Crystal, Symmetry, Case, Theory, Result
Ca-Pd compound CaPd3, P63/mmc, NM calculation, DFT (r2SCAN), energy of formation -0.49 eV per atom
CaLaGe3, Cmcm, -, DFT (r2SCAN), net moment 0.00 μB per atom
Nb-Sn compound Nb2Sn5, P-1, -, DFT (r2SCAN), net moment 0.00 μB per atom
PdHfS4, P-3m1, -, r2SCAN+rVV10, density 5.56 g/cm³; energy above competing phases 70 meV/atom; cohesive energy 4.92 eV/atom
YCu2P2 (yttrium copper phosphide), P-3m1, -, DFT (PBEsol), energy of formation -0.78 eV per atom
Li2SnPoO6, Pnn2, -, G0W0 from r2SCAN, calculated band gap by G0W0 3.22 eV
TlBi2ReO8 (thallium bismuth rhenium oxide), C2/m, -, G0W0 from r2SCAN, calculated band gap by G0W0 3.51 eV
TiTa4C5 (titanium tantalum carbide), I4/m, -, DFT (r2SCAN), density 12.64 g/cm³; energy above competing phases -2 meV/atom; cohesive energy 8.25 eV/atom; states at Fermi level 0.30 per eV per atom
LiLa2Os, Fm-3m, (110) surface, r2SCAN+rVV10, surface energy 0.94 J/m²
CrFeP2 (chromium iron phosphide), Pmc21, -, DFT (r2SCAN), net moment 0.00 μB per atom
ThCo2GaGe, P4/nmm, -, DFT (r2SCAN), density 9.90 g/cm³; energy above competing phases 49 meV/atom; cohesive energy 4.88 eV/atom; states at Fermi level 0.88 per eV per atom
Ba2Ir2BBr2, I4/mmm, -, r2SCAN+rVV10, energy of formation -1.19 eV per atom
DyTaO4 (dysprosium tantalate), P2/c, -, DFT (r2SCAN), mean surface energy of the equilibrium shape 1.08 J/m²; share of the equilibrium shape on its main form of face 41 %; flatness of the equilibrium shape 1.22; elongation of the equilibrium shape 1.4; sphericity of the equilibrium shape 0.88; formation energy of a 5 nm particle -3.474 eV per atom
4H-SiC grown at T = 1950 °C with anion share 1 and doped with Al to 10^17.5 cm^-3, -, -, r2SCAN, log10 of the holes per cm³ 17.09; log10 of the compensating charge per cm³ 12.62; log10 of the solubility per cm³ 20.42; supersaturation -1.97 eV
"Pt3Ag overlayer on Ru(0001) (+2% strain, 120 °C)", -, -, PBE, lowest exchange energy with the second layer 1.17 eV; M-CO stretch of atop CO 471 cm⁻¹; C-O stretch of atop CO 2053 cm⁻¹
LaTeS, Cmce, -, DFT (r2SCAN), net moment 0.00 μB per atom